Simulation summary

At the r²SCAN level, γ-trilithium phosphate (1 0 0) shows a γ_surf of 0.6 J/m².
At the the RPA on formation and cohesion (on r2SCAN's orbitals) level, ScPdB (P-62m) shows a RPA cohesive energy of 5.03 eV/atom and a random-phase-approximation (RPA) formation energy of -0.67 eV/atom.
At the r2SCAN+rVV10 level, Mn2VTe5 (C2/m) shows a V/N of 26 A^3/atom.
According to r²SCAN, LiCr2AlSi2 (P4mm) has a V/N of 15 A^3/atom.
At the r2SCAN+U+rVV10 level, Pb2TiO3 (P-3) shows a V/N of 18 A^3/atom.
At the r²SCAN level, Lu2Fe4SnGeSi2 (Amm2) shows a ρ of 8.21 g/cm3, an E_coh of 4.76 eV/atom and a Fermi-level density of states of 0.371 per eV per atom.
According to r2SCAN+rVV10, FeNi2Bi (Amm2) (remark: the magnetic order is undecided) has a net magnetization of 1.0 μB/atom.
At the HSE06 level, BaMgAsF (P6_3mc) shows a calculated minimum direct band gap of 2.73 eV and a calculated fundamental gap including spin–orbit effects of 2.31 eV.